DFT-r2SCAN run on yttrium disilicide (YSi2) in P6/mmm, Li_{Si} defect, 1 of 16 replaced finished: D(E) averaged from about 0.4 eV below to about 0.4 eV above E_F = 0.439 states/eV per atom
DFT-r2SCAN run on Sr2Rh4CuSb3 in C222, Pt substituting for Rh (site 1 of 3), 1 in 12 finished: D(E) averaged from about 0.4 eV below to about 0.4 eV above E_F = 0.630 states/eV per atom
DFT-PBEsol run on PtTa in P4/nmm, Co_{Pt} defect, 1 of 16 replaced finished: D(E) averaged from about 0.4 eV below to about 0.4 eV above E_F = 0.524 states/eV per atom
HISS run on Ni2PdPtSi2 in P4mm, Cu_{Ni} defect, 1 of 8 replaced finished: D(E) averaged from about 0.4 eV below to about 0.4 eV above E_F = 0.174 states/eV per atom
r2SCAN+rVV10 run on ZrFeMnSi2 in I-4m2, Mo_{Zr} defect, 1 of 5 replaced finished: D(E) averaged from about 0.4 eV below to about 0.4 eV above E_F = 0.445 states/eV per atom, DOS spin polarization near E_F = 9.14 %, total magnetization of the cell = 25.51 μB, highest spin magnetic moment among all atomic sites = 2.881 μB
DFT-r2SCAN run on NbV2 in P63/mmc, Mo substituting for V (6-fold site), 12.5% Mo finished: D(E) averaged from about 0.4 eV below to about 0.4 eV above E_F = 0.802 states/eV per atom
HSE06+D3(BJ) run on hafnium tritelluride (HfTe3) in P21/m finished: D(E) averaged from about 0.4 eV below to about 0.4 eV above E_F = 0.244 states/eV per atom
SOGGA run on Mo2PtAl9 in R3 finished: D(E) averaged from about 0.4 eV below to about 0.4 eV above E_F = 0.397 states/eV per atom
DFT-HSE06 run on NiCu3 in I4/mmm, Pd substituting for Ni, 1 in 8 finished: D(E) averaged from about 0.4 eV below to about 0.4 eV above E_F = 0.285 states/eV per atom
DFT-PBEsol run on ditantalum silicide (Ta2Si) in I4/mcm, Ir_{Si} defect, 1 of 8 replaced finished: D(E) averaged from about 0.4 eV below to about 0.4 eV above E_F = 0.592 states/eV per atom
DFT (LDA) run on AlNi2SiGe2 in P1 finished: D(E) averaged from about 0.4 eV below to about 0.4 eV above E_F = 0.254 states/eV per atom
DFT-HSE06 run on Ir5Ru7 in P3m1, Pd_{Ru} defect (site 3 of 7), x_Pd = 14.3% finished: D(E) averaged from about 0.4 eV below to about 0.4 eV above E_F = 0.726 states/eV per atom